HfCo₂Al (No. 123); MACE-MPA-0 (machine-learned potential) (remark: without LO-TO splitting); top zone-centre optical mode: 327 cm-1
CrTiTaC₃ (No. 44); SevenNet-0 (machine-learned potential) (remark: without LO-TO splitting); top zone-centre optical mode: 577 cm-1
Cs₂ThI₆ (No. 225); PET-OMat-S (machine-learned potential) (remark: without LO-TO splitting); top zone-centre optical mode: 143 cm-1
Au₅NiBi (No. 123); HISS (remark: without LO-TO splitting); top zone-centre optical mode: 159 cm-1
Ti₂WC₂ (No. 127); PET-MAD-S 1.6 (machine-learned potential) (remark: without LO-TO splitting); top zone-centre optical mode: 599 cm-1
ordered CdS₀.₅Te₀.₅ (No. 160); Stillinger-Weber (force field) (remark: without LO-TO splitting); top zone-centre optical mode: 347 cm-1
HfNbS₄ (No. 164); rVV10 (remark: without LO-TO splitting); top zone-centre optical mode: 359 cm-1
UAl₃ (No. 221), +0.75% uniaxial strain along [001]; SevenNet-0 (machine-learned potential) (remark: not the ground state; without LO-TO splitting); top zone-centre optical mode: 236 cm-1